First-principles data

We ran PBE on NiPtPd₂Fe₄ (space group No. 12) (on the lattice of Fe4Co2PtNi) and found that its average nearest-neighbor distance is 2.534 Å and its average of the 12 shortest interatomic distances from the Pd site is 2.575 Å.

We ran LDA on IrMo₂ (space group No. 225) (on the lattice of Mo2Co) and found that its average nearest-neighbor distance is 2.439 Å and its average of the 8 shortest interatomic distances from the Ir site is 2.439 Å.

When TiGeSi₂O₈ (space group No. 156) (on the lattice of SnGeSi2O8) is calculated with r2SCAN, the average nearest-neighbor distance is 1.681 Å and the average of the 4 shortest interatomic distances from the Ti site is 1.799 Å.

We ran r2SCAN on Ti₂AgYO₆ (space group No. 121) (on the lattice of ScAgTi2O6) and found that its average nearest-neighbor distance is 2.025 Å and its average of the 4 shortest interatomic distances from the Y site is 2.281 Å.

When TaWN2 (space group Imm2) (+2.25% shear strain between [100] and [001]) is calculated with PBE, the average nearest-neighbor distance is 2.204 Å, the shortest W–neighbor distance in the first coordination shell is 2.204 Å and the distance from tungsten to the furthest atom in its first coordination sphere is 2.242 Å.

We ran PBEsol on MnAu (space group No. 221) (on the lattice of NiMn) and found that its average nearest-neighbor distance is 2.485 Å and its average of the 8 shortest interatomic distances from the Au site is 2.485 Å.

We ran r2SCAN on Cd2HgZnS4 (space group P3m1) (on the lattice of Cd2HgZnSe4) and found that its average nearest-neighbor distance is 2.574 Å and its average of the 4 shortest interatomic distances from the S site is 2.616 Å.

When SnGe₉Si₆ (space group No. 156) (+2.4% biaxial strain in the (0001) plane, other dimensions held) is calculated with PBE, the average nearest-neighbor distance is 2.476 Å, the shortest Sn–neighbor distance in the first coordination shell is 2.603 Å and the distance from tin to the furthest atom in its first coordination sphere is 2.650 Å.